{"compound": "NiAs-type titanium(II) telluride", "method": "r2SCAN", "density of states within about 0.2 eV of the Fermi level [states/eV per atom]": 0.712}
{"compound": "diantimony trisulfide (Sb2S3)", "space_group": "#12", "system": "ε_biax = +3% in the (001) plane", "method": "PBE0@PBE", "calculated smallest direct gap [eV]": 1.725, "observed": "unstrained Sb2S3 (Pnma): smallest direct gap 1.72 eV (single crystal, optical absorption)"}